{"compound": "Al(N(CH3)2)(C2H5)2 adsorbed on Al-terminated D023-ZrAl3(110)", "method": "rev-vdW-DF2", "remark": "some starts fell apart, so it may be short-lived", "minimum Al-Al bond length between adsorbate and surface [Å]": 2.62, "shortest Al–Zr bond length between adsorbate and surface [Å]": 3.02, "shortest C–Al bond length between adsorbate and surface [Å]": 2.17, "shortest N–Al bond length between adsorbate and surface [Å]": 1.99, "maximum Al-C bond length within the adsorbate [Å]": 2.33, "longest intra-adsorbate C-C bond length [Å]": 1.54}